Simulation summary

Ga3BN2P2 [P-4m2] by AM05 (remark: doubtful: the gap is so narrow that the bands may be inverted) -> hole conductivity effective mass (directional harmonic mean) 0.235 m₀
Li2NaN9 [C2/m] by optPBE-vdW -> hole conductivity effective mass (directional harmonic mean) 2.152 m₀, highest phonon frequency at q = 0 for the cell used in the calculation 2196 cm^-1, excess enthalpy over a mechanical mixture of C2/m LiN3 and C2/m NaN3 7.675 meV per atom
Tl2SBr5Cl [I4mm] by r2SCAN meta-GGA (remark: doubtful) -> hole conductivity effective mass (directional harmonic mean) 1.071 m₀
BiBaBO4 [C2/m] by r²SCAN+D3(BJ)-ATM (remark: doubtful) -> hole conductivity effective mass (directional harmonic mean) 2.871 m₀